{"formula": "Sc3AlO", "sg": "Pmmm", "xc": "HSE03", "DOS within ~0.4 eV of EF [states/eV per atom]": 0.447}
{"formula": "D022 TaAl3", "case": "Zn_Ta center, 1 in 9", "xc": "r²SCAN-L", "DOS within ~0.4 eV of EF [states/eV per atom]": 0.230}
{"formula": "Zr3Ag3S8", "sg": "R-3m", "case": "Sn substituting for Zr, 1 in 6", "xc": "HSE06", "remark": "doubtful: the cells may differ in a second way, such as a distortion that only some of them made, so their differences needn't come from the stated change", "DOS within ~0.4 eV of EF [states/eV per atom]": 0.184}
{"formula": "PtNb2S4Se2", "sg": "C2/m", "case": "neutral Pt-on-S antisite (next to 3 Nb), 27-atom cell", "xc": "HISS+SOC", "DOS within ~0.4 eV of EF [states/eV per atom]": 0.074}